Simulation summary

Q: What does r²SCAN+rVV10 give for P substituting for Si at the coincidence interface of Pnma NiSi(010) with two sheets of graphene (most compressed Si site, substitutional, solute density 1 per 1.13 nm², matching ratio 4:21 surface cells, θ = 12.6°, graphene strain of 2.4% and 1%) (remark: not checked against measurements; an idealized interface, with no sites tried inside the graphene)?
A: The segregation energy E_seg (zero: solute substituting in bulk NiSi, negative: bound) is -0.08 eV.

Task: estimate the DFT-r2SCAN result for Al substituting for Si at the (111) twin boundary in MnP-type NiSi (substituting on the most open Si site, one solute atom per 1.14 nm²) (remark: not checked against measurements).
Answer: segregation energy E_seg (zero: solute substituting in bulk NiSi, negative: bound) 0.14 eV